Within harmonic transition-state theory on RPBE//rev-vdW-DF2, the reaction CH3OH* → CH2OH* + H* on Ru(0001) precovered with 5.9 Cl per nm² (1.02 nm² cell) is found to have a log10 of the forward rate constant in s⁻¹ at 200 °C of 2.2, a log10 of the forward rate constant in s⁻¹ at 300 °C of 3.9, a log10 of the forward rate constant in s⁻¹ at 400 °C of 5.2 and a log10 of the reverse rate constant in s⁻¹ at 300 °C, per site at unit coverages of 7.9.
Within r²SCAN ΔSCF, an O atom (neighbours Ga at 1.86 Å (which has 4 O), Ga at 2.06 Å (6 O), In at 2.20 Å (5 O), In at 2.23 Å (5 O)) in In-Ga-Zn oxide (amorphous, 2:3:1 metal atomic ratio) (defect-free, melt-quenched sample 4) (remark: not checked against measurements; a learned potential made the glass) is found to have an O 1s binding energy relative to the average for oxygen in the defect-free film of 0.58 eV.
the reaction Ni(CO)* → Ni* + CO* on Ni-terminated δ-Ni2Si(100) (axes b < a < c) precovered with 15.3 Si per nm² (1.05 nm² of surface per periodic cell) was studied in harmonic transition-state theory on r²SCAN+rVV10//rev-vdW-DF2 (remark: the same calculation in rev-vdW-DF2 missed its lab check on clean surfaces' barriers; the barrier may be far too high, as the path may not begin at the reactant's lowest pose), where its log10 of the forward rate constant in s⁻¹ at 200 °C equals 2.4, its log10 of the forward rate constant in s⁻¹ at 300 °C equals 4.2 and its log10 of the forward rate constant in s⁻¹ at 400 °C equals 5.4.
Within DD-RSH-CAM, a Pd_Mg center in ordered Mg0.5Zn0.5Se (space group P-4m2) (alloy with an ordered atomic arrangement) (remark: less sure for a partly filled d or f shell) is found to have a (+1/0) CTL above the VBM of 0.81 eV, a (+1/0) CTL below the CBM of 2.94 eV, a (0/-1) CTL above the VBM of 1.92 eV and a (0/-1) CTL below the CBM of 1.83 eV.